DFT results

crystal	system	functional	remark	calculated mean energy of the lowest majority-spin Cd p level in the gap (above the valence band edge) [eV]	calculated bottom of the lowest majority-spin Cd p level in the gap (above the valence band edge) [eV]	calculated top of the lowest majority-spin Cd p level in the gap (above the valence band edge) [eV]	filling of the lowest majority-spin Cd p level in the gap [%]	share on Cd of the lowest majority-spin Cd p level in the gap [%]
3C-SiC:Cd (F-43m, [Cd] = 1.5×10²¹ cm⁻³, 3.12% of C sites)	non-SOC calculation, ordered array of neutral impurities, host at its undoped r2SCAN lattice constants	HSE06 on r2SCAN geometries	not checked against measurements	1.60	1.60	1.60	100	30